CaNi2Ga (space group P63/mmc), neutral Ni vacancy, 32-atom cell, from the pure elements by DFT-PBEsol → defect formation energy 0.8 eV
Zr2Cu2GeSiSb2 (space group P-4m2), neutral Si vacancy defect, 32-atom cell, from the pure elements by r²SCAN+SOC (remark: doubtful: it includes the strain energy of another functional's geometry) → defect formation energy 1.5 eV
NiTl2PbO6 (space group C2), neutral Tl vacancy, 30-atom cell, from the pure elements by hybrid DFT (HSE06) (remark: doubtful: it includes the strain energy of another functional's geometry) → defect formation energy 3.7 eV
In5GaP3As3 (space group Pm), neutral P vacancy (site 1 of 3), 24-atom cell, from the pure elements by DFT (r2SCAN) → defect formation energy 2.7 eV
Y3AlN (space group Cmcm), neutral Y vacancy defect (15-fold site), 30-atom cell, from the pure elements by MS-PBEl (remark: doubtful: it includes the strain energy of another functional's geometry) → defect formation energy 2.7 eV
HfTaB4 (space group P6/mmm), neutral Ta-on-Hf antisite, 54-atom cell, from the pure elements by GAM (remark: doubtful: it includes the strain energy of another functional's geometry) → defect formation energy 0.9 eV
Sc2WBiO8 (space group Cmmm), neutral Sc vacancy defect, 24-atom cell, from the pure elements by DFT-PBEsol → defect formation energy 12.7 eV
Fe4Pt3Ni5 (space group Amm2), neutral Pt vacancy (next to 6 Fe and 6 Ni), 24-atom cell, from the pure elements by DFT (r2SCAN) → defect formation energy 3.0 eV
Li2UMo2O10 (space group P-1), neutral O vacancy defect (site 1 of 5), 30-atom cell, from the pure elements by DFT-PBEsol → defect formation energy 5.0 eV
Zr3IrN (space group Cmcm), neutral Zr vacancy (15-fold site), 30-atom cell, from the pure elements by DFT (r2SCAN) → defect formation energy 4.0 eV
Y2Pt3CuGa4 (space group P-4m2), neutral Pt antisite on the Ga site (site 3 of 3), 30-atom cell, from the pure elements by MACE-MPA-0 (machine-learned potential) → defect formation energy 0.4 eV
Hg3Zn5S8 (space group Pm), neutral Hg antisite on the Zn site (site 2 of 5), 32-atom cell, from the pure elements by hybrid DFT (HSE06) (remark: doubtful: it includes the strain energy of another functional's geometry) → defect formation energy 1.5 eV